When a C atom occupying a N lattice site paired with a vacant N site in AlN (charge +3, spin 1/2, about Cs symmetry, nucleus: Al with 4 N at 1.88 to 1.92 Å, 4.82 Å from the atom with the most spin, mean of 2 alike) is calculated with r²SCAN on HSE06 geometries, the quadrupole coupling eQVzz/h of ²⁷Al is 2.38 MHz and the net spin on the atom (in its Voronoi cell) is 0.006 electrons.
We ran PBEsol ΔSCF on r²SCAN geometries on a F atom occupying an O lattice site paired with a N atom occupying an O lattice site in β-Ga2O3 (charge 0, on the O site with 3 Ga at 1.84 to 1.94 Å and the O site with 4 Ga at 1.87 to 2.07 Å, atom: Ga with 5 O at 1.96 to 2.14 Å and 1 N at 1.97 Å, 2.0 Å from the defect) (remark: such values missed their lab check, which had only other elements) and found that its core-level Ga 2p binding-energy shift (relative to the same site in the perfect crystal) is -0.36 eV and its core-level Ga 2p binding-energy shift (relative to the mean over Ga's sites in the perfect crystal) is -0.43 eV.
We ran DFT-LDA on polar orthorhombic (Pca21) HfO2 with Ti on 6.25% of the cation sites ((111) film at +3% biaxial strain, one quasi-random Hf30Ti2O64 cell, single domain, axis 1 the long one and 3 along the polarization as counted from fluorite) (remark: not checked against measurements; linear only in small strains) and found that its elastic constant C44 is 80 GPa, its elastic constant C55 is 29 GPa and its elastic constant C66 is 102 GPa.
We ran r²SCAN ΔSCF on r²SCAN+rVV10 geometries on a C atom (bonded to 3 H and C; one of 2 alike) of intact adsorbed acetone on bare Ir(111) surface (coverage 0.98 × 10¹⁴ cm⁻²) (remark: not checked against measurements) and found that its core-level C 1s binding-energy shift (relative to C bonded to 3 H and C in gaseous acetone, after adding the adsorbate-free surface's work function) is -0.84 eV, its initial-state part of the C 1s shift (relative to C bonded to 3 H and C in gaseous acetone, after adding the adsorbate-free surface's work function) is 1.65 eV and its final-state (screening) part of the C 1s shift (relative to C bonded to 3 H and C in gaseous acetone, after adding the adsorbate-free surface's work function) is -2.49 eV.
We ran PBE0-D3(BJ)//ωB97X-D3(BJ) on the gas-phase dissociation FeOBr → FeO + Br (remark: not checked against measurements; the double hybrid and the other functionals disagree) and found that its bond dissociation energy at 0 K is 3.44 eV.
When gaseous ReO3(NH2) (name: amidotrioxorhenium) is calculated with r²SCAN-D4//ωB97X-D3(BJ) (remark: not checked against measurements), the vertical ionization energy is 10.87 eV, the adiabatic ionization energy is 10.71 eV, the vertical electron affinity is 0.68 eV, the adiabatic electron affinity is 1.26 eV and the anion vertical detachment energy is 1.87 eV.
When Gd–Ga co-doped polar o-phase ZrO2 (Pca2_1) with Gd on 6.25% and Ga on 6.25% of cation sites, compensated by vacancies on 3.12% of O sites (fully relaxed, one Zr28Gd2Ga2O62 special quasirandom structure (SQS), single-domain, x_1 along the long axis and x_3 along P, with P referenced to fluorite) is calculated with DFT (r2SCAN) (remark: not checked against measurements; uncertain, as one strain is very soft; functionals disagree widely), the piezoelectric constant d33 is 19.0 pm/V.
We ran r²SCAN+rVV10 on the reaction SiH2(g) → SiH2* (addition to dangling bonds; the Si atom bridges the two sites) at an atom of a step's edge and a top atom bonded to it (bare Si and bare C) on otherwise hydrogen-covered (000-1) face of 4H-SiC with bilayer steps (2.62 nm² slab cell) (remark: this method missed its lab check on barriers; no saddle was found) and found that its activation barrier (from the start of the path) is 0.00 eV.
When an interstitial O2 molecule in amorphous In-Ga-Zn oxide (In:Ga:Zn = 2:3:1) (at a site beside a void where it rests at charge 0 as a triplet O2 molecule, with O bonded to no metal, and O bonded to no metal, Fermi level at the conduction band minimum, against O2 gas) is calculated with DD-PBE0 (remark: a learned potential made the glass; not checked against measurements, and a related check on crystals missed; without dispersion; one site in one model), the formation energy (charge 0) is 0.14 eV, the formation energy (charge -1) is -0.68 eV and the formation energy (charge -2) is -1.50 eV.
When a substitutional Cu dopant in diamond (C) (charge -2, spin 1/2, about Cs symmetry, nucleus: C with 4 C at 1.53 to 1.55 Å, 3.87 Å from the atom with the most spin, mean of 2 alike) is calculated with hybrid DFT (HSE06), the isotropic ¹³C hyperfine coupling a is 15.5 MHz, the axial ¹³C hyperfine coupling b (A∥ = a + 2b) is 1.60 MHz, the net spin on the atom (in its Voronoi cell) is 0.012 electrons, the net s spin on the atom (in its PAW sphere) is 0.002 electrons and the net p spin on the atom (in its PAW sphere) is 0.007 electrons.
When an isolated Br⁰–Kr⁰ atom pair (most stable electronic state found) is calculated with scalar-relativistic r²SCAN, the highest occupied orbital energy (1.3 Å apart) is -2.19 eV, the highest occupied orbital energy (1.4 Å apart) is -2.14 eV, the highest occupied orbital energy (1.5 Å apart) is -2.10 eV, the highest occupied orbital energy (1.6 Å apart) is -1.89 eV, the highest occupied orbital energy (1.8 Å apart) is -2.72 eV and the highest occupied orbital energy (2 Å apart) is -4.10 eV.
We ran optB88-vdW//r²SCAN+rVV10 on (cyclopentadienyl)tris(dimethylamido)hafnium adsorbed on a full inhibitor layer of trimethylamine (bound by NMe3 → C3H8N* + ½ H2; 3.4 per nm²), less one molecule per cell, on pristine W(110) (lateral cell area: 1.48 nm²) (remark: not checked against measurements) and found that its molecular adsorption energy (negative if bound) is -1.22 eV.